TaSbRh6 (P4/mmm), 2 + 2 superlattice; optB88-vdW (remark: doubtful: it includes the strain energy of another functional's geometry); formation energy: -0.36 eV atom⁻¹
AlNbPd₂ (P6₃/mmc); LDA (remark: doubtful: it includes the strain energy of another functional's geometry); formation energy: -0.50 eV atom⁻¹
HfTiFe3As2 (R3m), 1 + 1 superlattice; vdW-DF2 (remark: doubtful: it includes the strain energy of another functional's geometry); formation energy: -0.20 eV atom⁻¹
MgCdZnHgSe4 (Pmm2), 1 + 1 superlattice; PBEsol; formation energy: -0.64 eV atom⁻¹
AuCuInZr₃ (Pmma), periodic 2/2 multilayer; PET-MAD-S 1.6 (machine-learned potential); formation energy: -0.33 eV atom⁻¹
FeIrRh₆ (P3̄m1), periodic 2/2 multilayer; r2SCAN (remark: doubtful); formation energy: -0.05 eV atom⁻¹
AuMg₂Sr (Cmcm); LAK (remark: doubtful: it includes the strain energy of another functional's geometry); formation energy: -0.48 eV atom⁻¹
Ca₃MgN (Pm3̄m); r2SCAN; formation energy: -0.50 eV atom⁻¹
GeLi₂Lu₂Pd₂Si (R3m), periodic 2/2 multilayer; TPSS (remark: doubtful: it includes the strain energy of another functional's geometry); formation energy: -0.75 eV atom⁻¹
WMoRu2 (P4/mmm); RPA@r2SCAN; formation energy: 0.09 eV atom⁻¹
alpha-MnSe (Fm-3m); PET-OMat-S (machine-learned potential) (remark: not the ground state); formation energy: -0.37 eV atom⁻¹ [expt.: formation enthalpy = -0.8027 eV/atom]
Cu₃Rh (I4/mmm); RPA@PBEsol (remark: doubtful: it includes the strain energy of another functional's geometry); formation energy: 0.05 eV atom⁻¹